At the HSE06 level, Cs2NaTaTe3Se (space group Cm) (remark: doubtful: it includes the strain energy of another functional's geometry) shows a mixing energy relative to Cs2NaTaSe4 and Cs2NaTaTe4 in the I-42m structure of -2.502 meV per atom.